MgOs$_3$B$_4$ in Cmcm, #63, r2SCAN cell and atomic positions, with b > c > a | PBEsol + Boltzmann transport with a constant mean free path (remark: the same calculation in r2SCAN missed its lab check; so anisotropic that a polycrystal's value can lie far from the mean) | ordinary weak-field Hall coefficient at 295 K (negative if electron-like) (field along a): -3.10 ×10⁻¹⁰ m³/C | ordinary weak-field Hall coefficient at 295 K (negative if electron-like) (field along b): 2.04 ×10⁻¹⁰ m³/C | ordinary weak-field Hall coefficient at 295 K (negative if electron-like) (field along c): -0.239 ×10⁻¹⁰ m³/C | ordinary weak-field Hall coefficient at 295 K (negative if electron-like) (averaged over directions): -0.431 ×10⁻¹⁰ m³/C
rock salt NbC, r²SCAN geometry | LAK + Boltzmann transport with a constant mean free path (remark: the same calculation in r2SCAN missed its lab check) | ordinary weak-field Hall coefficient at 295 K (negative if electron-like): -0.933 ×10⁻¹⁰ m³/C
Zr2PdH2 in I4/mmm, r2SCAN structure | HSE06 + Boltzmann transport with a constant mean free path (remark: the same calculation in r2SCAN missed its lab check) | ordinary weak-field Hall coefficient at 295 K (negative if electron-like) (field along a): -1.19 ×10⁻¹⁰ m³/C | ordinary weak-field Hall coefficient at 295 K (negative if electron-like) (field along c): 0.285 ×10⁻¹⁰ m³/C | ordinary weak-field Hall coefficient at 295 K (negative if electron-like) (averaged over directions): -0.696 ×10⁻¹⁰ m³/C
Ti$_3$Rh$_2$In$_3$ in P-62m, #189, r²SCAN geometry | HSE06 + Boltzmann transport with a constant relaxation time (remark: the same calculation in r2SCAN missed its lab check on Hall coefficients for a constant mean free path; a component's sign depends on the scattering that is assumed; so anisotropic that a polycrystal's value can lie far from the mean) | ordinary weak-field Hall coefficient at 295 K (negative if electron-like) (field along a): 4.97 ×10⁻¹⁰ m³/C | ordinary weak-field Hall coefficient at 295 K (negative if electron-like) (field along c): -15.3 ×10⁻¹⁰ m³/C | ordinary weak-field Hall coefficient at 295 K (negative if electron-like) (averaged over directions): -1.79 ×10⁻¹⁰ m³/C
IrTe$_2$ in C2, #5, r2SCAN-relaxed structure, b < a < c | PBEsol + Boltzmann transport with a constant relaxation time (remark: the same calculation in r2SCAN missed its lab check on Hall coefficients for a constant mean free path; without dispersion, so weakly bound layers or chains may lie too far apart; the mean Hall coefficient's sign depends on the scattering that is assumed; so anisotropic that a polycrystal's value can lie far from the mean) | ordinary weak-field Hall coefficient at 295 K (negative if electron-like) (averaged over directions): -6.62 ×10⁻¹⁰ m³/C
CaRhSn$_2$ in Cmcm, #63, r2SCAN cell and atomic positions, with b > c > a | r²SCAN + spin-orbit coupling + Boltzmann transport with a constant relaxation time (remark: the same calculation in r2SCAN missed its lab check on Hall coefficients for a constant mean free path; a component's sign depends on the scattering that is assumed) | ordinary weak-field Hall coefficient at 295 K (negative if electron-like) (field along a): 1.97 ×10⁻¹⁰ m³/C | ordinary weak-field Hall coefficient at 295 K (negative if electron-like) (field along b): 5.67 ×10⁻¹⁰ m³/C | ordinary weak-field Hall coefficient at 295 K (negative if electron-like) (field along c): 3.65 ×10⁻¹⁰ m³/C | ordinary weak-field Hall coefficient at 295 K (negative if electron-like) (averaged over directions): 3.76 ×10⁻¹⁰ m³/C
ScPtP in Pnma, #62, r2SCAN-relaxed structure, b < a < c | r²SCAN + Boltzmann transport with a constant relaxation time (remark: this method missed its lab check on Hall coefficients for a constant mean free path; its Fermi surface is small, so slight doping could change this greatly) | ordinary weak-field Hall coefficient at 295 K (negative if electron-like) (field along a): 48.4 ×10⁻¹⁰ m³/C | ordinary weak-field Hall coefficient at 295 K (negative if electron-like) (field along b): 19.6 ×10⁻¹⁰ m³/C | ordinary weak-field Hall coefficient at 295 K (negative if electron-like) (field along c): -65.7 ×10⁻¹⁰ m³/C | ordinary weak-field Hall coefficient at 295 K (negative if electron-like) (averaged over directions): 0.808 ×10⁻¹⁰ m³/C
NiZnSb in F-43m, #216, r²SCAN geometry | r²SCAN + spin-orbit coupling + Boltzmann transport with a constant mean free path (remark: the same calculation in r2SCAN missed its lab check) | ordinary weak-field Hall coefficient at 295 K (negative if electron-like): 1.95 ×10⁻¹⁰ m³/C
SrPdGe$_3$ in I4mm, #107, r²SCAN geometry | PBEsol + Boltzmann transport with a constant mean free path (remark: the same calculation in r2SCAN missed its lab check; a component's sign depends on the scattering that is assumed) | ordinary weak-field Hall coefficient at 295 K (negative if electron-like) (field along a): -1.06 ×10⁻¹⁰ m³/C | ordinary weak-field Hall coefficient at 295 K (negative if electron-like) (field along c): 2.81 ×10⁻¹⁰ m³/C | ordinary weak-field Hall coefficient at 295 K (negative if electron-like) (averaged over directions): 0.228 ×10⁻¹⁰ m³/C
Ba$_3$Hg$_{10}$In in Immm, #71, crystal structure from r²SCAN, cell edges a, b, c in order of increasing length | r²SCAN + spin-orbit coupling + Boltzmann transport with a constant mean free path (remark: the same calculation in r2SCAN missed its lab check; a component's sign depends on the scattering that is assumed) | ordinary weak-field Hall coefficient at 295 K (negative if electron-like) (field along a): 1.54 ×10⁻¹⁰ m³/C | ordinary weak-field Hall coefficient at 295 K (negative if electron-like) (field along b): 4.38 ×10⁻¹⁰ m³/C | ordinary weak-field Hall coefficient at 295 K (negative if electron-like) (field along c): -0.227 ×10⁻¹⁰ m³/C | ordinary weak-field Hall coefficient at 295 K (negative if electron-like) (averaged over directions): 1.90 ×10⁻¹⁰ m³/C
YNi2B2 in C2/c, r2SCAN structure, axes b < c < a | PBEsol + Boltzmann transport with a constant relaxation time (remark: the same calculation in r2SCAN missed its lab check on Hall coefficients for a constant mean free path; so anisotropic that a polycrystal's value can lie far from the mean) | ordinary weak-field Hall coefficient at 295 K (negative if electron-like) (averaged over directions): 1.01 ×10⁻¹⁰ m³/C
LaOsSi$_3$ in I4mm, #107, r²SCAN geometry | r²SCAN + Boltzmann transport with a constant mean free path (remark: this method missed its lab check) | ordinary weak-field Hall coefficient at 295 K (negative if electron-like) (field along a): 1.30 ×10⁻¹⁰ m³/C | ordinary weak-field Hall coefficient at 295 K (negative if electron-like) (field along c): 1.50 ×10⁻¹⁰ m³/C | ordinary weak-field Hall coefficient at 295 K (negative if electron-like) (averaged over directions): 1.37 ×10⁻¹⁰ m³/C
A15 V$_3$Ir, r²SCAN geometry | PBEsol + Boltzmann transport with a constant mean free path (remark: the same calculation in r2SCAN missed its lab check; the mean Hall coefficient's sign depends on the scattering that is assumed) | ordinary weak-field Hall coefficient at 295 K (negative if electron-like): -1.18 ×10⁻¹⁰ m³/C
Zr$_3$O in R-3c, #167, r²SCAN geometry | r²SCAN + spin-orbit coupling + Boltzmann transport with a constant relaxation time (remark: the same calculation in r2SCAN missed its lab check on Hall coefficients for a constant mean free path; a component's sign depends on the scattering that is assumed; so anisotropic that a polycrystal's value can lie far from the mean) | ordinary weak-field Hall coefficient at 295 K (negative if electron-like) (field along a): -10.9 ×10⁻¹⁰ m³/C | ordinary weak-field Hall coefficient at 295 K (negative if electron-like) (field along c): -8.07 ×10⁻¹⁰ m³/C | ordinary weak-field Hall coefficient at 295 K (negative if electron-like) (averaged over directions): -9.95 ×10⁻¹⁰ m³/C
YAgSn in P6$_3$mc, #186, r²SCAN geometry | r²SCAN + spin-orbit coupling + Boltzmann transport with a constant relaxation time (remark: the same calculation in r2SCAN missed its lab check on Hall coefficients for a constant mean free path; the mean Hall coefficient's sign depends on the scattering that is assumed; so anisotropic that a polycrystal's value can lie far from the mean) | ordinary weak-field Hall coefficient at 295 K (negative if electron-like) (field along a): 43.5 ×10⁻¹⁰ m³/C | ordinary weak-field Hall coefficient at 295 K (negative if electron-like) (field along c): 70.4 ×10⁻¹⁰ m³/C | ordinary weak-field Hall coefficient at 295 K (negative if electron-like) (averaged over directions): 52.5 ×10⁻¹⁰ m³/C
Nb$_5$Pd$_4$As$_4$ in I4/m, #87, r²SCAN geometry | HSE06 + Boltzmann transport with a constant mean free path (remark: the same calculation in r2SCAN missed its lab check) | ordinary weak-field Hall coefficient at 295 K (negative if electron-like) (field along a): 1.84 ×10⁻¹⁰ m³/C | ordinary weak-field Hall coefficient at 295 K (negative if electron-like) (field along c): 10.4 ×10⁻¹⁰ m³/C | ordinary weak-field Hall coefficient at 295 K (negative if electron-like) (averaged over directions): 4.68 ×10⁻¹⁰ m³/C
AuBe5-type ZrCu$_5$, r²SCAN geometry | HSE06 + Boltzmann transport with a constant mean free path (remark: the same calculation in r2SCAN missed its lab check; the mean Hall coefficient's sign depends on the scattering that is assumed) | ordinary weak-field Hall coefficient at 295 K (negative if electron-like): -1.45 ×10⁻¹⁰ m³/C
SrAu$_2$Al$_2$ in P4/nmm, #129, r²SCAN geometry | r²SCAN + Boltzmann transport with a constant mean free path (remark: this method missed its lab check; the mean Hall coefficient's sign depends on the scattering that is assumed; the bands' parts of the mean Hall coefficient nearly cancel, so unequal scattering could change even its sign; so anisotropic that a polycrystal's value can lie far from the mean) | ordinary weak-field Hall coefficient at 295 K (negative if electron-like) (field along a): -0.342 ×10⁻¹⁰ m³/C | ordinary weak-field Hall coefficient at 295 K (negative if electron-like) (field along c): 0.967 ×10⁻¹⁰ m³/C | ordinary weak-field Hall coefficient at 295 K (negative if electron-like) (averaged over directions): 0.094 ×10⁻¹⁰ m³/C
Nb in Im-3m, r2SCAN structure | r²SCAN + Boltzmann transport with a constant mean free path (remark: this method missed its lab check) | ordinary weak-field Hall coefficient at 295 K (negative if electron-like): 0.949 ×10⁻¹⁰ m³/C
BaNb4O6 in P4/mmm, r2SCAN structure | PBEsol + Boltzmann transport with a constant mean free path (remark: the same calculation in r2SCAN missed its lab check) | ordinary weak-field Hall coefficient at 295 K (negative if electron-like) (field along a): 0.323 ×10⁻¹⁰ m³/C | ordinary weak-field Hall coefficient at 295 K (negative if electron-like) (field along c): -0.907 ×10⁻¹⁰ m³/C | ordinary weak-field Hall coefficient at 295 K (negative if electron-like) (averaged over directions): -0.087 ×10⁻¹⁰ m³/C
anti-Th3P4-type La$_4$Sb$_3$, r²SCAN geometry | r²SCAN + spin-orbit coupling + Boltzmann transport with a constant mean free path (remark: the same calculation in r2SCAN missed its lab check; without dispersion, so weakly bound layers or chains may lie too far apart; the mean Hall coefficient's sign depends on the scattering that is assumed) | ordinary weak-field Hall coefficient at 295 K (negative if electron-like): -1.97 ×10⁻¹⁰ m³/C
LiRh$_2$Ge in Fm-3m, #225 | PBEsol + Boltzmann transport with electron-phonon scattering (remark: the same calculation in r2SCAN missed its lab check on Hall coefficients for a constant mean free path) | ordinary weak-field Hall coefficient at 295 K (negative if electron-like): 2.91 ×10⁻¹⁰ m³/C | phonon-limited Hall mobility at 295 K: 87 cm²/(V s)
LaCuSi in P6$_3$/mmc, #194, r²SCAN geometry | r²SCAN + spin-orbit coupling + Boltzmann transport with a constant relaxation time (remark: the same calculation in r2SCAN missed its lab check on Hall coefficients for a constant mean free path; the mean Hall coefficient's sign depends on the scattering that is assumed; so anisotropic that a polycrystal's value can lie far from the mean) | ordinary weak-field Hall coefficient at 295 K (negative if electron-like) (field along a): 6.78 ×10⁻¹⁰ m³/C | ordinary weak-field Hall coefficient at 295 K (negative if electron-like) (field along c): 23.3 ×10⁻¹⁰ m³/C | ordinary weak-field Hall coefficient at 295 K (negative if electron-like) (averaged over directions): 12.3 ×10⁻¹⁰ m³/C
ZrTiTe$_4$ in P2/m, #10, r2SCAN-optimized geometry with lattice parameters b < c < a | r²SCAN + spin-orbit coupling + Boltzmann transport with a constant mean free path (remark: the same calculation in r2SCAN missed its lab check; without dispersion, so weakly bound layers or chains may lie too far apart; so anisotropic that a polycrystal's value can lie far from the mean) | ordinary weak-field Hall coefficient at 295 K (negative if electron-like) (averaged over directions): -18.4 ×10⁻¹⁰ m³/C